{"compound": "tetragonal Ta-Nb-Co compound TaNbCo6", "space_group": "P4/mmm", "method": "DFT (PBE)", "cell length a [Å]": 3.631, "cell length c [Å]": 7.262, "density [g/cm³]": 10.88, "mean nearest-neighbour distance [Å]": 2.567, "distance from tantalum to the closest atom in its first coordination shell [Å]": 2.568, "d_max from Ta to its first coordination shell [Å]": 2.569}
{"compound": "ZrSnTe4", "space_group": "P-3m1", "method": "LDA (VWN)", "calculated band gap Eg [eV]": 0.0}
{"compound": "rock-salt InSb", "space_group": "Fm-3m", "measured": "InSb (zincblende, F-43m): band gap = 0.18 eV (298 K)", "method": "WC", "calculated band gap Eg [eV]": 0.0}
{"compound": "Au3NbSe4", "space_group": "P-43m", "method": "PET-OMAD-S (machine-learned potential)", "Hill-averaged shear modulus GH [GPa]": 18.09, "E_Hill [GPa]": 46.50, "C11 [GPa]": 68.95, "C12 [GPa]": 19.63, "C44 [GPa]": 14.68}